Computed values

We ran B3LYP-D4/C-PCM on the third transition state in the aqueous cleavage of the Si-O bond of Si(NH2)3-OSiH3 (a cluster model of silicon oxynitride) by HF with H3PO4 (3 further explicit waters, etchant at 1 mol/L, its parts already together, associative path; at this point: H transfer) and found that its Si–O(leaving group) distance is 1.614 angstrom and its magnitude of the imaginary wavenumber is 427 cm-1. When the transition state of the gas-phase ligand exchange Ni(dmap)2 + Si2H6 → NiH(dmap) + CH3N(CH3)CH2CH(CH3)OSiH2SiH3 (triplet path, step 1 of 2; dmap: 1-dimethylamino-2-propoxide) is calculated with ωB97X-D3(BJ), the Si–O distance (bond formed in the reaction) is 2.43 angstrom and the MBO(Si–O) for the bond formed during the reaction is 0.16. When the intermediate in the aqueous cleavage of the Si-O bond of Si(OH)3-OC2H5 (a cluster model of deposited SiO2) by HF with H3O⁺ (3 further explicit waters, etchant at 1 mol/L, its parts already together, associative path; at this point: adduct) is calculated with B3LYP-D4/C-PCM, the Si–O(leaving group) distance is 1.891 angstrom, the Si–F bond distance (new bond) is 1.690 angstrom and the angle θ between the newly formed bond and the bond to the leaving group (LG) is 177 °. When the third transition state in the aqueous cleavage of the Si-O bond of SiF3-OSn(OH)3 (a cluster model of a silicate of Sn) by H3PO4 (3 further explicit waters, etchant at 1 mol/L, associative path; at this point: Si-O forms) is calculated with B3LYP-D4/C-PCM, the Si–O(leaving group) distance is 1.781 angstrom, the magnitude of the imaginary wavenumber is 48 cm-1, the internuclear distance of the nascent Si–O bond is 3.134 angstrom and the angle between the forming bond and the leaving-group bond is 71 °. When the first transition state in the aqueous cleavage of the Si-O bond of Si(OH)3-OSi(CH3)3 (a cluster model of a silylated oxide or low-k film) by water (3 further explicit waters, in pure water, associative path; at this point: Si-O forms and 2 H transfers) is calculated with B3LYP-D4/C-PCM, the Si–O(leaving group) distance is 1.726 angstrom, the magnitude of the imaginary wavenumber is 698 cm-1, the internuclear distance of the nascent Si–O bond is 1.811 angstrom and the angle between the forming bond and the leaving-group bond is 178 °. When the second transition state (TS2) on the pathway in which OH⁻ attacks Si(OH)₂F-OSiH₃ (a cluster representing SiO₂) in water and breaks its Si–O bond (6 further explicit waters, etchant at 1 mol/L, associative path; at this point: H transfer) is calculated with B3LYP-D4/C-PCM, the Si–O(leaving group) distance is 1.664 angstrom and the magnitude of the imaginary wavenumber is 648 cm-1. When the first transition state in the aqueous cleavage of the Si-O bond of Si(OH)3-OGe(OH)3 (a cluster model of SiGe's oxide) by H3PO4 with H3O⁺ (3 further explicit waters, etchant at 1 mol/L, its parts already together, associative path; at this point: Si-O forms) is calculated with B3LYP-D4/C-PCM, the Si–O(leaving group) distance is 1.646 angstrom, the magnitude of the imaginary wavenumber is 99 cm-1, the internuclear distance of the nascent Si–O bond is 2.168 angstrom and the angle between the forming bond and the leaving-group bond is 83 °. We ran B3LYP-D4/C-PCM on the third intermediate in the aqueous cleavage of the Si-O bond of SiF3-OAl(OH)3⁻ (a cluster model of a silicate of Al) by HF with H3O⁺ (3 further explicit waters, etchant at 1 mol/L, its parts already together, associative path; at this point: adduct) and found that its Si–O(leaving group) distance is 1.805 angstrom. When an intermediate of the gas-phase reaction Si(OCH3)3(CH2CH2CH3) + Si(OH)(OSiH3)3 → Si(OH)(OCH3)2(CH2CH2CH3) + Si(OCH3)(OSiH3)3 (singlet, with both the old and the new bonds; second reactant: a molecular model of a lone silanol; surface modeled: silica) is calculated with ωB97X-D3(BJ), the silicon–oxygen distance of the longer bond formed during the reaction is 1.87 angstrom and the Mayer bond order of the longer Si-O bond formed in the reaction is 0.72. We ran B3LYP-D4/C-PCM on the second intermediate in Si–O bond cleavage of Si(OH)₂F-OSiH₃ (SiO₂ cluster model) by H₃PO₄ in water (2 further explicit waters, etchant at 1 mol/L, associative path; at this point: adduct) and found that its Si–O(leaving group) distance is 1.907 angstrom. When the second transition state in the aqueous cleavage of the Si-O bond of Si(OH)-O at a corner of the cube Si8O12, whose other corners bear H (a cluster model of SiO2) by HF with H3O⁺ (3 further explicit waters, etchant at 1 mol/L, its parts already together, associative path; at this point: Si-O breaks and H transfer) is calculated with B3LYP-D4/C-PCM, the Si–O(leaving group) distance is 1.889 angstrom and the magnitude of the imaginary wavenumber is 596 cm-1. We ran B3LYP-D4/C-PCM on the first transition state in the aqueous cleavage of the Si-O bond of Si(OH)3-OSi(OH)2F (a cluster model of SiO2) by F⁻ (3 further explicit waters, etchant at 1 mol/L, associative path; at this point: Si-F forms) and found that its Si–O(leaving group) distance is 1.660 angstrom, its magnitude of the imaginary wavenumber is 176 cm-1, its internuclear distance of the nascent Si–F bond is 2.264 angstrom and its angle between the forming bond and the leaving-group bond is 175 °. We ran B3LYP-D4/C-PCM on the first transition state in the aqueous cleavage of the Si-O bond of SiF3-OAl(OH)3⁻ (a cluster model of a silicate of Al) by HF with H3O⁺ (3 further explicit waters, etchant at 1 mol/L, its parts already together, associative path; at this point: Si-F forms) and found that its Si–O(leaving group) distance is 1.568 angstrom, its magnitude of the imaginary wavenumber is 175 cm-1, its internuclear distance of the nascent Si–F bond is 2.268 angstrom and its angle between the forming bond and the leaving-group bond is 86 °. We ran B3LYP-D4/C-PCM on the third intermediate in the aqueous cleavage of the Si-O bond of SiF3-OSi(NH2)3 (a cluster model of silicon oxynitride) by H3PO4 (3 further explicit waters, etchant at 1 mol/L, associative path; at this point: adduct) and found that its Si–O(leaving group) distance is 1.775 angstrom. When the first intermediate in the aqueous cleavage of the Si-O bond of Si(CH2CH2CF3)(OH)2-OSiH3 (a cluster model of a low-k film or a silane's monolayer) by HF (3 further explicit waters, etchant at 1 mol/L, associative path; at this point: adduct) is calculated with B3LYP-D4/C-PCM, the Si–O(leaving group) distance is 1.808 angstrom, the Si–F bond distance (new bond) is 1.764 angstrom and the angle θ between the newly formed bond and the bond to the leaving group (LG) is 174 °. When the second intermediate in the aqueous cleavage of the Si-O bond of Si(CH3)F2-OSiH3 (a cluster model of a low-k organosilicate) by HF with H3O⁺ (3 further explicit waters, etchant at 1 mol/L, its parts already together, associative path; at this point: adduct) is calculated with B3LYP-D4/C-PCM, the Si–O(leaving group) distance is 1.992 angstrom. When the fourth transition state in the aqueous cleavage of the Si-O bond of SiF3-OGa(OH)2(H2O) (a cluster model of a silicate of Ga) by F⁻ (3 further explicit waters, etchant at 1 mol/L, associative path; at this point: H transfer) is calculated with B3LYP-D4/C-PCM, the Si–O(leaving group) distance is 1.848 angstrom and the magnitude of the imaginary wavenumber is 260 cm-1.